formula & symmetry & case & method & minimum interatomic distance r$_{min}$ for Pd-Pd pairs [Å] & smallest separation between any palladium atom and its nearest copper neighbour [Å] & minimum interatomic distance r$_{min}$ for Cu-Cu pairs [Å] \\
\hline
Cu & No. 225 & randomly distributed Pd_Cu substitutional defects, defect-to-lattice-site ratio 25.0:100 & DFT (PBEsol) & 2.59 & 2.50 & 2.45 \\